Calculated properties

CaGa2SiAs4 [I-42m, #121] was studied in r²SCAN, where its net spin moment equals 0.00 Bohr magnetons per atom. IrOsSbTeSeS [Pca2_1, #29] was studied in r²SCAN+rVV10, where its shear modulus equals 102 GPa and its Young's modulus E equals 253 GPa. KNb2CS2 [P-3m1, #164] was studied in r²SCAN, where its formation energy equals -1.11 eV/atom. BiMgTe [R-3m, #166] was studied in r²SCAN, where its net spin moment equals 0.00 Bohr magnetons per atom.